{"formula": "a-Ta2O5 surface, OH coverage 4.7 nm⁻²", "case": "reaction O-Ta(NtBu)(NEt2)2* + H2O → O-Ta(NtBu)(NEt2)(OH)* + HNEt2 (co-reactant's ligand exchange; following O-H* + Ta(NtBu)(NEt2)3 → O-Ta(NtBu)(NEt2)2* + HNEt2; the grafted Ta is bonded to one O of the surface), cell cross-section 1.27 nm² parallel to the surface", "xc": "r2SCAN+rVV10", "remark": "one patch of a glass that a learned potential made; the starting surface has a lower form", "zero-point correction to E_a from the adsorbed state [eV]": -0.12, "ZPE contribution to the saddle-point energy relative to the separated reactants [eV]": 0.00, "change in the pre-reaction adsorption energy on including ZPE [eV]": 0.12, "change in zero-point energy from the separated reactants to the separated products [eV]": 0.09}
{"formula": "β-ZrF4(100)", "case": "ligand transfer F* + In(CH3)3 → CH3* + InF(CH3)2, which hands CH3 to a top Zr atom (originally bonded to 6 F), 1.54 nm² cell", "xc": "r2SCAN+rVV10", "zero-point vibrational energy correction to the barrier from the adsorbed state [eV]": 0.00, "change in zero-point energy from the separated reactants to the transition state [eV]": 0.09, "ZPE contribution to the adsorption energy of the unreacted adsorbed state [eV]": 0.09, "ΔE_ZPE for the reaction, from isolated reactants to isolated products [eV]": -0.02}
{"formula": "amorphous-state AlOF", "case": "ligand transfer F* + SiCl3(CH3) → Cl* + SiFCl2(CH3), which hands Cl to a top Al atom (originally bonded to 4 F and 2 O), simulation cell with a 1.39 nm² cross-section parallel to the surface", "xc": "r2SCAN+rVV10", "remark": "one site of one small amorphous model; the starting site has a lower form", "zero-point vibrational energy correction to the barrier from the adsorbed state [eV]": -0.01, "change in zero-point energy from the separated reactants to the transition state [eV]": 0.01, "ZPE contribution to the adsorption energy of the unreacted adsorbed state [eV]": 0.02, "ΔE_ZPE for the reaction, from isolated reactants to isolated products [eV]": 0.00}
{"formula": "otherwise clean GaP(110) surface", "case": "reaction PH3(g) + Cl* → PH2* + HCl(g) (exchange with a surface group; the molecule's H atom bonds to the surface group's Cl atom, and the rest of the molecule stays on the surface) at a surface Ga atom, H on an adjacent P atom, 1.25 nm² surface cell", "xc": "r2SCAN+rVV10", "remark": "the saddle may be that of another motion", "ΔE_ZPE for the forward barrier from the adsorbed state [eV]": -0.06, "ΔE_ZPE of the TS, referenced to infinitely separated reactants [eV]": 0.03}